compound  system  functional  remark  Gibbs energy rise at 25 °C (between the two points that set ωB97M-V's barrier) [kJ/mol]
aqueous cleavage of the Si-O bond of Si(OH)3-OAs(OH)2 (a cluster model of arsenic-doped oxide) by HF with HCl  3 more waters included explicitly, 1 mol dm⁻³ etchant with its components already associated, proceeds associatively  B3LYP-D4/C-PCM  this method missed its lab check  36.3
aqueous cleavage of the Si-N bond of Si(OPO(OH)2)(OH)2-NHSiH3 (a cluster model of nitride in phosphoric acid) by OH⁻ with N(CH3)4⁺  3 more waters included explicitly, 1 mol dm⁻³ etchant with its components already associated, proceeds associatively  B3LYP-D4/C-PCM  this method missed its lab check; ωB97M-V's Si-N barriers are far below those from measured etch rates  69.1
water attack on cluster-modeled SiGe (GeH2(SiH3)-SiH3) with Ge-Si bond rupture in aqueous solution  extra explicit H2O: 6, medium: pure water, mechanism: direct with no adduct  B3LYP-D4/C-PCM  this method missed its lab check; rough, as its top isn't a saddle; ωB97M-V's barriers for Ge and SiGe are far above those from measured etch rates  194.9
the aqueous cleavage of the Si-Si bond of SiH3-SiH3 (a cluster model of silicon) by NH2O⁻  3 further explicit waters, etchant at 1 mol/L, associative path  B3LYP-D4/C-PCM  this method missed its lab check  64.0
the aqueous cleavage of the Si-Ge bond of Si(OH)-Ge at a corner of a ten-atom cage cut from silicon and capped with H, as on a (111) face, with Si elsewhere (a cluster model of SiGe) by F⁻  3 further explicit waters, etchant at 1 mol/L, associative path  B3LYP-D4/C-PCM  this method missed its lab check; ωB97M-V's barriers for Ge and SiGe are far above those from measured etch rates  64.1
the aqueous oxidation of the Si-Si bond of SiH-Si at a corner of a ten-atom cage cut from silicon and capped with H, as on a (111) face (a cluster model of silicon) by H2O2 with NH3  3 further explicit waters, etchant at 1 mol/L, its parts already together, multistep oxidation  B3LYP-D4/C-PCM  this method missed its lab check  86.4
oxidation of the Ge–H bond in the Ge cluster model GeH2(GeH3)-H by H2SO5 in aqueous solution  3 additional explicit water molecules, 1 M preassociated etchant, single-step oxidation  B3LYP-D4/C-PCM  this method missed its lab check; B3LYP-D4 and ωB97M-V disagree, so the saddle may be misplaced; ωB97M-V's barriers for Ge and SiGe are far above those from measured etch rates  86.8
aqueous cleavage of the Si-O bond of Si(OH)3-OB(OH)3⁻ (a cluster model of borosilicate glass) by HF with H3PO4  3 more waters included explicitly, 1 mol dm⁻³ etchant with its components already associated, proceeds associatively  B3LYP-D4/C-PCM  this method missed its lab check  66.9
H3PO4-mediated Sn–O bond scission in the SnO model cluster Sn(OH)-OSnOH in water  explicit solvation by 3 further H2O, 1 mol dm⁻³ etchant, mechanism in which the metal first coordinates the new ligand  B3LYP-D4/C-PCM  this method missed its lab check; rough, as its top isn't a saddle; the metal has fewer neighbors than in many solids, so may react far more easily than its film; the metal may hold too few waters; ωB97M-V's barriers on metals are below measured ones; forms with a further bridge, which can be much lower, were left out  32.4
Si-N bond-breaking reaction in wet etching of silicon nitride (modeled as a Si(OH)2F-NHSiH3 cluster) by aqueous HF2⁻ with NH4⁺  3 more waters included explicitly, 1 mol dm⁻³ etchant with its components already associated, proceeds associatively  B3LYP-D4/C-PCM  this method missed its lab check; ωB97M-V's Si-N barriers are far below those from measured etch rates  43.7
Si-C scission of SiF3-C2H5 by OH⁻ in water, modelling a low-k film before or after plasma exposure  associative attack at 1 molar etchant, with 3 more water molecules included explicitly  B3LYP-D4/C-PCM  this method missed its lab check  156.7
aqueous acid attack by H3O⁺ on cluster-modeled SiO2 (Si(OH)F2-OSiH3) with hydrolytic Si-O bond rupture  associative attack at 1 molar etchant, with 6 more water molecules included explicitly  B3LYP-D4/C-PCM  this method missed its lab check; probably too high, as the hydronium must stay beside the bond  57.4
Ge–Ge bond scission by NH2O⁻ in water for the germanium model cluster Ge(GeH3)2(OH)–GeH3  associative attack at 1 molar etchant, with 3 more water molecules included explicitly  B3LYP-D4/C-PCM  this method missed its lab check; ωB97M-V's barriers for Ge and SiGe are far above those from measured etch rates  84.1
Si-Si bond oxidation by H2SO5 in water (silicon cluster model SiH2F-SiH3)  3 extra explicit H2O, preassociated etchant at 1 mol/L, multistep oxidation  B3LYP-D4/C-PCM  this method missed its lab check  78.5
the aqueous cleavage of the Zr-O bond of ZrF3-OSi(OH)3 (a cluster model of a silicate of Zr) by H3PO4  3 further explicit waters, etchant at 1 mol/L, a path on which the metal first binds the new group  B3LYP-D4/C-PCM  this method missed its lab check; the metal has fewer neighbors than in many solids, so may react far more easily than its film; the metal may hold too few waters; ωB97M-V's barriers on metals are below measured ones; forms with a further bridge, which can be much lower, were left out  40.0
the aqueous cleavage of the Si-O bond of Si(OH)3-OPO(OH)2 (a cluster model of phosphosilicate glass) by OH⁻ with N(CH3)4⁺  3 further explicit waters, etchant at 1 mol/L, its parts already together, associative path  B3LYP-D4/C-PCM  this method missed its lab check  74.5